We ran GFN1-xTB (tight binding) on As2B4NP (Pmm2, orthorhombic) and found that its volume is 14.4 Å³ per atom.

When ottemannite tin sesquisulfide is calculated with DFT-PBE, the hole mass (harmonic mean over directions) is 0.705 m_e.